Computed values

We ran optB88-vdW//rev-vdW-DF2 on Br adatom overlayer on Mo(321) (lateral cell area: 1.11 nm²) and found that its mean formation energy per adsorbate (0.9 per nm², against Br2(g)) is -3.02 eV, its mean formation energy per adsorbate (2.7 per nm², against Br2(g)) is -3.08 eV, its mean formation energy per adsorbate (4.5 per nm², against Br2(g)) is -2.91 eV, its mean formation energy per adsorbate (5.4 per nm², against Br2(g)) is -2.87 eV, its mean formation energy per adsorbate (6.3 per nm², against Br2(g)) is -2.77 eV and its mean formation energy per adsorbate (7.2 per nm², against Br2(g)) is -2.67 eV.
When an overlayer of N atoms on hexagonal MoSi₂(10-11) (Si termination) (lateral cell area: 1.07 nm²) is calculated with optB88-vdW//rev-vdW-DF2 (remark: not checked against measurements), the mean formation energy per adsorbate (0.9 per nm², against N2(g)) is -0.56 eV.
When an adlayer of IrCp on Ir(211) (lateral cell area: 1.82 nm²) is calculated with rev-vdW-DF2 (remark: not checked against measurements; lies above a mixture of thinner and denser layers in rev-vdW-DF2), the mean formation energy per adsorbate (3.8 per nm², against Ir(s), CH4(g) and H2(g)) is 4.91 eV.
When Ru(10-11) slab with a BH adsorbate layer (lateral cell area: 0.93 nm²) is calculated with r2SCAN+rVV10//rev-vdW-DF2, the mean formation energy per adsorbate (1.1 per nm², against BH3(g) and H2(g)) is -2.63 eV, the mean formation energy per adsorbate (4.3 per nm², against BH3(g) and H2(g)) is -2.54 eV, the mean formation energy per adsorbate (7.6 per nm², against BH3(g) and H2(g)) is -2.36 eV, the mean formation energy per adsorbate (9.7 per nm², against BH3(g) and H2(g)) is -2.27 eV, the mean formation energy per adsorbate (11.9 per nm², against BH3(g) and H2(g)) is -2.21 eV and the mean formation energy per adsorbate (15.1 per nm², against BH3(g) and H2(g)) is -2.13 eV.
When an adlayer of Cp on Si-terminated C54-TiSi2(111) (lateral cell area: 1.82 nm²) is calculated with r2SCAN+rVV10//rev-vdW-DF2 (remark: not checked against measurements), the mean formation energy per adsorbate (5.0 per nm², against CH4(g) and H2(g)) is 6.74 eV.
When an adlayer of CH3O on Al-terminated Al3Ti(110) (1.4 nm² cell) is calculated with RPBE//rev-vdW-DF2 (remark: not checked against measurements), the mean formation energy per adsorbate (0.7 per nm², against CH4(g), H2O(g) and H2(g)) is 0.37 eV, the mean formation energy per adsorbate (2.9 per nm², against CH4(g), H2O(g) and H2(g)) is 0.39 eV, the mean formation energy per adsorbate (4.3 per nm², against CH4(g), H2O(g) and H2(g)) is 0.43 eV, the mean formation energy per adsorbate (5.7 per nm², against CH4(g), H2O(g) and H2(g)) is 0.53 eV and the mean formation energy per adsorbate (7.1 per nm², against CH4(g), H2O(g) and H2(g)) is 0.55 eV.
We ran rev-vdW-DF2 on CHC adlayer on the Si-terminated CoSi₂ (111) facet (lateral cell area: 1.12 nm²) (remark: not checked against measurements; the surface itself rearranges; lies above a mixture of thinner and denser layers in rev-vdW-DF2) and found that its mean formation energy per adsorbate (10.8 per nm², against CH4(g) and H2(g)) is 3.84 eV.
We ran r2SCAN+rVV10//rev-vdW-DF2 on CN on Ti₅Si₃(0001) with mixed Si/Ti termination (lateral cell area: 1.44 nm²) (remark: not checked against measurements; the surface itself rearranges; at best metastable in rev-vdW-DF2; run without spin, with rev-vdW-DF2's change with spin added; the program warned about an electronic state) and found that its mean formation energy per adsorbate (9.7 per nm², against CH4(g), NH3(g) and H2(g)) is 2.30 eV.
We ran optB88-vdW//rev-vdW-DF2 on adsorbed layer of H atoms on Si-terminated tetragonal WSi₂(112) (lateral cell area: 1.24 nm²) (remark: not checked against measurements; the surface itself rearranges) and found that its mean formation energy per adsorbate (19.3 per nm², against H2(g)) is -0.12 eV.
We ran optB88-vdW//rev-vdW-DF2 on a NH₂ adsorbate layer on Si-terminated PtSi(011), indexed with b < a < c (lateral cell area: 1.58 nm²) (remark: not checked against measurements) and found that its mean formation energy per adsorbate (0.6 per nm², against NH3(g) and H2(g)) is -1.18 eV, its mean formation energy per adsorbate (2.5 per nm², against NH3(g) and H2(g)) is -1.20 eV and its mean formation energy per adsorbate (5.1 per nm², against NH3(g) and H2(g)) is -1.20 eV.
We ran rev-vdW-DF2 on Al adatom overlayer on Rh(111) (lateral cell area: 1.01 nm²) (remark: not checked against measurements) and found that its mean formation energy per adsorbate (1.0 per nm², against Al(s)) is -1.11 eV, its mean formation energy per adsorbate (7.9 per nm², against Al(s)) is -1.26 eV, its mean formation energy per adsorbate (9.9 per nm², against Al(s)) is -1.27 eV, its mean formation energy per adsorbate (11.9 per nm², against Al(s)) is -1.24 eV, its mean formation energy per adsorbate (13.9 per nm², against Al(s)) is -1.14 eV and its mean formation energy per adsorbate (15.9 per nm², against Al(s)) is -1.02 eV.
We ran r2SCAN+rVV10//rev-vdW-DF2 on an adlayer of atomic C on Co/Si-terminated CoSi(100) (1.17 nm² cell) (remark: not checked against measurements; the surface itself rearranges; may be far too high, as forms that rebuild the surface were set aside; the slab's lower magnetic state isn't used) and found that its mean formation energy per adsorbate (10.2 per nm², against CH4(g) and H2(g)) is 2.86 eV.